First-principles data

full-Heusler Sr<sub>2</sub>AuBi by r²SCAN+rVV10 → calculated density 7.80 g/cm³, decomposition energy (negative if stable) 39 meV/atom, cohesive energy E<sub>c</sub> 3.53 eV atom⁻¹
tetragonal TiRh<sub>4</sub>Al<sub>3</sub> in P4/mmm, tetragonal by r2SCAN → calculated density 8.24 g/cm³, decomposition energy (negative if stable) 11 meV/atom, cohesive energy E<sub>c</sub> 5.76 eV atom⁻¹, electronic DOS g(E<sub>F</sub>) 0.51 per eV per atom
cubic HfMn in Pm-3m, cubic by r2SCAN → calculated density 10.86 g/cm³, decomposition energy (negative if stable) 142 meV/atom, cohesive energy E<sub>c</sub> 4.80 eV atom⁻¹, electronic DOS g(E<sub>F</sub>) 1.65 per eV per atom
hexagonal ZnGa<sub>2</sub>SnO<sub>6</sub> in P6<sub>3</sub>mc, hexagonal, spin-paired calculation by r2SCAN → calculated density 6.25 g/cm³, cohesive energy E<sub>c</sub> 4.66 eV atom⁻¹
monoclinic Ge<sub>2</sub>MoO<sub>7</sub> in P2<sub>1</sub>/c, monoclinic by r²SCAN+rVV10 → calculated density 5.71 g/cm³, decomposition energy (negative if stable) 39 meV/atom, cohesive energy E<sub>c</sub> 5.35 eV atom⁻¹
orthorhombic PrCoO<sub>3</sub> in Cmcm, orthorhombic by r²SCAN+U → calculated density 5.59 g/cm³, decomposition energy (negative if stable) 48 meV/atom; vs lab value: PrCoO3 (perovskite, Pnma): density = 7.575 g/cm³ (from unit-cell volume)
YAu3O6 in R-3m by r2SCAN → calculated density 7.65 g/cm³, decomposition energy (negative if stable) 99 meV/atom, cohesive energy E<sub>c</sub> 4.16 eV atom⁻¹
alpha-PbO2-type MgF<sub>2</sub> by r2SCAN → calculated density 3.22 g/cm³, decomposition energy (negative if stable) 7 meV/atom, cohesive energy E<sub>c</sub> 4.98 eV atom⁻¹; vs lab value: MgF2 (P42/mnm): density = 3.13 g/cm³ (given as specific gravity), cohesive energy = 352 kcal/mol
hexagonal HgMoSe<sub>2</sub> in P-6m2, hexagonal by r²SCAN+rVV10 → calculated density 8.49 g/cm³, cohesive energy E<sub>c</sub> 3.58 eV atom⁻¹
triclinic GaSi<sub>2</sub> in P-1, triclinic by r2SCAN → calculated density 3.49 g/cm³, decomposition energy (negative if stable) 26 meV/atom, cohesive energy E<sub>c</sub> 4.03 eV atom⁻¹, electronic DOS g(E<sub>F</sub>) 0.07 per eV per atom
triclinic SiAs<sub>2</sub>S<sub>5</sub> in P-1, triclinic by r²SCAN+rVV10 → calculated density 2.93 g/cm³, decomposition energy (negative if stable) 11 meV/atom, cohesive energy E<sub>c</sub> 3.67 eV atom⁻¹
trigonal Co<sub>2</sub>RhSi in P-3m1, trigonal by r2SCAN → calculated density 8.41 g/cm³, decomposition energy (negative if stable) 48 meV/atom, cohesive energy E<sub>c</sub> 5.28 eV atom⁻¹, electronic DOS g(E<sub>F</sub>) 0.46 per eV per atom